Experiment gives Na2CO3 (P63/mmc) a = 5.22, c = 6.75 Å (α, Na2SO4(I) type, high-temperature hexagonal phase). Experiment gives Na2CO3 (C2/m) a density of 2.5 g/cm³ (powder, 298 K, approximate value). Within DFT (PBE), α-Na$_{2}$CO$_{3}$ is found to have a lattice constant a of 5.273 Å, a c of 6.344 Å, a ρ of 2.304 g/cc, an average nearest-neighbor distance of 1.699 Å, a shortest C nearest-neighbour distance of 1.297 Å and a distance from C to its farthest first-shell neighbor of 1.297 Å.

Within DFT (PBE), monoclinic AlAgSSe (Cc) (+0.75% biaxial strain in the (010) plane) is found to have a lattice constant a of 8.379 Å, a cell length b of 8.272 Å, a c of 6.802 Å, a ρ of 4.336 g/cc, an average nearest-neighbor distance of 2.391 Å and a shortest Ag nearest-neighbour distance of 2.564 Å.

tetragonal Hf$_{2}$SrBaO$_{6}$ (P4/mmm) was studied in DFT (PBE), where its lattice constant a equals 4.166 Å, its c equals 8.331 Å, its ρ equals 7.787 g/cc, its average nearest-neighbor distance equals 2.247 Å, its shortest Hf nearest-neighbour distance equals 2.057 Å and its distance from Hf to its farthest first-shell neighbor equals 2.109 Å.

Within DFT (PBE), trigonal AlCuCo$_{2}$ (P3m1) is found to have a lattice constant a of 2.617 Å, a c of 8.144 Å, a ρ of 7.163 g/cc and an average nearest-neighbor distance of 2.489 Å.

Within DFT (PBEsol), rhombohedral V$_{2}$Nb$_{3}$N$_{5}$ (R-3m) is found to have a lattice constant a of 3.019 Å, a c of 36.87 Å, a ρ of 7.712 g/cc, an average nearest-neighbor distance of 2.113 Å, a shortest Nb nearest-neighbour distance of 2.172 Å and a distance from Nb to its farthest first-shell neighbor of 2.177 Å.

Within DFT (PBE), monoclinic AgW$_{3}$ (P2/m) (+0.5% biaxial strain in the (001) plane) is found to have a lattice constant a of 2.714 Å, a cell length b of 4.573 Å, a c of 5.404 Å, a ρ of 16.58 g/cc, an average nearest-neighbor distance of 2.711 Å and a shortest Ag nearest-neighbour distance of 2.714 Å.

Within DFT (PBEsol), orthorhombic NiPdGe$_{2}$ (Pmc2$_{1}$) is found to have a lattice constant a of 3.453 Å, a cell length b of 6.009 Å, a c of 5.567 Å, a ρ of 8.924 g/cc, an average nearest-neighbor distance of 2.392 Å and a shortest Ge nearest-neighbour distance of 2.364 Å.

Within DFT (PBE), hexagonal Sn$_{2}$Fe$_{3}$Cr$_{3}$ (P-6m2) (+2% uniaxial strain along [0001]) is found to have a lattice constant a of 5.472 Å, a c of 4.434 Å, a ρ of 8.102 g/cc, an average nearest-neighbor distance of 2.464 Å, a shortest Sn nearest-neighbour distance of 2.741 Å and a distance from Sn to its farthest first-shell neighbor of 2.879 Å.